Calculated properties

Q: What does rev-vdW-DF2 give for H2_ads → 2 H_ads on Mo(321) (N(CH3)2 precoverage = 3.6 nm⁻²) (slab cell with a surface area of 1.11 nm²) (remark: not checked against measurements; an adsorbed state may be short-lived; it may split as it lands)?
A: The reaction energy (each species adsorbed separately) is -1.34 eV.

Q: What does rev-vdW-DF2 give for the reaction CH3CH2CH2* → CH3CH2CH* + H* on Rh(100)?
A: The C-H distance in the transition state (breaking bond) is 1.60 Å, the magnitude of the transition state's imaginary frequency (rigid slab) is 759 cm-1, the net Bader charge on the adsorbate in the transition state is -0.13 e and the zero-point correction to the forward barrier is -0.10 eV.